Task: estimate the HSE06 ΔSCF on r²SCAN+rVV10 geometries result for a surface Ti atom (bonded to 5 O, and to O of the adsorbate; 0.7 Å below the adsorbate-free surface's top heavy atom) beside intact adsorbed EtOH on pristine anatase TiO$_{2}$(101) (areal coverage of 0.86 per square nanometer) (remark: less sure for a transition metal in a compound).
Answer: Ti 2p3/2 core-level shift with respect to the substrate line 0.03 eV